Simulation summary

FeNi3B4 [Pm] by DFT (r2SCAN) -> electronic density of states near the Fermi level (within about 0.4 eV) 0.319 states/eV per atom, spin polarisation near the Fermi level -9.06 %, largest local spin magnetic moment μ_spin 1.641 Bohr magnetons
ordered PbSe₀.₆Te₀.₄ [C2/m, #12] by DFT (PBE) -> mean atomic volume 32.0 Å³/atom
(110)-oriented B2 RhY surface, d_slab = 19.1 Å by rev-vdW-DF2 -> electronic density of states near the Fermi level (within about 0.2 eV) 0.617 states/eV per atom
Pt2ZnHgSi4 [P-3m1] by DFT-LDA (remark: doubtful: the cell and its end members may not have kept one structure) -> mixing energy relative to PtZnSi₂ and PtHgSi₂ in the P-3m1 structure -4.563 meV/atom
B3 aluminum phosphide, Zn replacing Al (ZnAl), 1 of 27 replaced by hybrid DFT (HSE06) -> theoretical maximum gap around the Fermi energy 1.990 eV, theoretical energy separation between the highest filled and lowest empty states 0.000 eV, largest local spin magnetic moment μ_spin 0.059 Bohr magnetons [expt.: undoped AlP (zincblende, F-43m): band gap 2.52 eV (300 K, indirect)]
α-tin monoxide, isolated sheet, 3 layers thick by PBE+D3(BJ) -> ionization energy 4.28 eV [expt.: SnO (P4/nmm): ionisation energy 4.65 eV (film, p-type, measured in air, photoelectron spectroscopy in air)]
SnZrS₄ [P2/m, #10] by PET-MAD-S 1.6+D3(BJ) (machine-learned potential) -> lowest optical phonon frequency at Γ (imaginary shown as negative) 61.37 cm⁻¹
wurtzite boron phosphide by HSE06@PBE -> theoretical energy band gap 1.76 eV [expt.: BP (zinc blende, F-43m): band gap 2.0 eV]
γ-CuBr [F-43m] by GLLB-SC -> theoretical energy band gap 2.14 eV [expt.: band gap 3.08 eV]
NiPt, (110) film, about 12 Å thick ({100} on the underlying cubic axes) by DFT (PBEsol) -> WF 5.39 eV
(110)-oriented Ag₂ScLi₂ surface [C2/m, #12], d_slab = 10.4 Å by DFT (PBEsol) -> mean nearest-neighbour distance 2.673 Å, slab thickness between the outermost nuclei 10.74 Å, minimum distance between any two atoms 2.551 Å
Al₃Cu₂ [P-3m1, #164], +1.6% biaxial strain in the (0001) plane by DFT-LDA -> electronic density of states near the Fermi level (within about 0.4 eV) 0.293 states/eV per atom
(11-20)-oriented WC-type vanadium carbide surface, d_slab = 5.6 Å by DFT (r2SCAN) (remark: doubtful) -> WF 4.08 eV [expt.: VC (Fm-3m): work function 3.85 eV (298 K)]
lanthanum copper oxysulfide [P4/nmm, #129], As replacing S (AsS), 1 of 8 replaced by DFT (r2SCAN) -> substitution energy E_sub 1.66 eV
(100)-oriented lithium iron arsenide surface [P4/nmm, #129], d_slab = 3.8 Å by DFT (PBE) -> surface energy 1.03 J/m2
TaMoS2Te2 [P-6m2], I substituting for Te, 1 in 8 by PBE+D3(BJ) -> electronic density of states near the Fermi level (within about 0.4 eV) 0.485 states/eV per atom
Ga₅InP₆ [P1, #1], neutral Ga vacancy (VGa) (site 4 of 5), 24-atom supercell by rSCAN (remark: doubtful) -> net spin magnetisation per cell 0.447 Bohr magnetons, largest local spin magnetic moment μ_spin 0.091 Bohr magnetons
(11-20)-oriented ordered InP₀.₅Sb₀.₅ surface [R3m, #160], d_slab = 6.6 Å by PET-OMat-S (machine-learned potential) -> surface energy 0.40 J/m2
cubic cesium lead chloride [Pm-3m, #221] by rSCAN -> me* 0.28 m_0
SnTiBa₂O₆ [Fm-3m, #225], neutral O vacancy (VO), pure-element reservoirs, 30-atom supercell by DFT (PBE) (remark: doubtful: it includes the strain energy of another functional's geometry) -> formation energy E_f 3.45 eV
(110)-oriented ordered PbSe₀.₅Te₀.₅ surface [P4mm, #99], d_slab = 6.3 Å by DFT (r2SCAN) -> surface energy 0.15 J/m2
ordered W₀.₇₅Mo₀.₂₅S₂ [Cm, #8], isolated sheet, 2 layers thick by PET-MAD-S 1.6+D3(BJ) (machine-learned potential) -> cleavage energy Ecl 0.54 J/m2
ordered RuTe₀.₅Se₁.₅ [P2₁, #4] by PET-OMat-S (machine-learned potential) -> aggregate shear-wave velocity VS 3.135 km/s, Debye temperature from elastic constants 387.2 K
Nb₂LiNaO₆ [R3, #146], Sn replacing Nb (SnNb) (3-fold site), 1 of 8 replaced by DFT (PBEsol) -> unit cell dimension a 5.298 Å, c lattice constant 14.81 Å, average of the 3 shortest interatomic distances from the doping site 2.030 Å, atomic volume change ΔΩ/Ω0 0.922 %